| crystal | symmetry | case | functional | remark | result |
|---|---|---|---|---|---|
| cadmium metaborate | #87 | - | r2SCAN+D3(BJ) | - | mean atomic volume 9.9 A^3/atom |
| C$_2$Hf$_3$S$_2$Ti | #164 | P-3m1-ordered, unlike-pair fraction 5% | DFT-LDA | - | mean density of states in a window of roughly ±0.4 eV centred on E$_F$ 0.228 states/eV per atom |
| Ga2SnTe | I-42d | - | vdW-DF2 | - | mean atomic volume 34.9 A^3/atom |
| Ir3Co | I4/mmm | -2% uniaxial strain along [001] | GGA-PBEsol | - | mean atomic volume 13.1 A^3/atom |
| ordered GaAs$_{0.5}$Sb$_{0.5}$ | #160 | - | DFT-LDA | - | mean atomic volume 25.0 A^3/atom |
| C$_9$H$_6$FeO$_8$ | #2 | P = 1 GPa | r2SCAN+D3(BJ) | without LO-TO splitting | maximum zone-center phonon frequency (no LO-TO splitting) 3204 1/cm |
| H4GeNCl3 | R3 | - | HSE06+BSE | - | median optical transition energy 6.529 eV |
| BaSr3O3 | Imm2 | -1% biaxial strain in the (001) plane | GGA-PBEsol | doubtful: the gap is so narrow that the bands may be inverted | hole conductivity effective mass (directional harmonic mean) 0.474 m₀ |